Calculated properties

When tetragonal SrCaGaTaO₆ in I4̄ (+3.6% (001) biaxial strain) is calculated with PBE0@PBE, the calculated smallest direct gap is 6.747 eV.
When HfTiO4 in Pmn21 (at 2 GPa) is calculated with GGA-PBE (remark: doubtful), the mean electron effective mass is 1.66 m_e.
When tetragonal Ba₂PbHfO₆ in P4/mmm is calculated with r²SCAN, the bulk modulus is 147 GPa.
When tetragonal ordered Al₀.₂₅In₀.₂₅Ga₀.₅As in P4̄m2 (-1.5% uniaxial strain parallel to [110]) is calculated with GGA-PBEsol, the energy relative to the unstrained cell is 1.152 meV/atom and the uniaxial stress, positive in tension is -0.975 GPa.
When tetragonal InBP₂ in P4̄m2 (+4.5% (001) biaxial strain) is calculated with r²SCAN, the energy relative to the unstrained cell is 36.14 meV/atom and the mean in-plane stress, positive in tension is 6.819 GPa.
We ran bond-order (force field) on monoclinic Cd₃SeTe₂ in C2 (+3% biaxial (001) strain at constant perpendicular cell length) (remark: doubtful: it relaxed to a cell whose proportions differ from the given one's by over 8%) and found that its energy relative to the unstrained cell is 11.03 meV/atom and its mean in-plane stress, positive in tension is 1.959 GPa.
We ran optB86b-vdW on orthorhombic ordered Hf₀.₅Zr₀.₅VSi₂ in Pmmm (remark: doubtful: it includes the strain energy of another functional's geometry) and found that its formation energy is -0.34 eV/atom.
We ran MACE-MPA-0 (machine-learned potential) on trigonal ordered In₀.₅Ga₀.₅N in P3m1 and found that its shear modulus (Hill average) is 62.05 GPa, its Young's modulus (Hill average) is 158.2 GPa, its elastic constant C11 is 191.8 GPa, its elastic constant C12 is 70.99 GPa, its elastic constant C13 is 65.03 GPa and its elastic constant C33 is 278.9 GPa.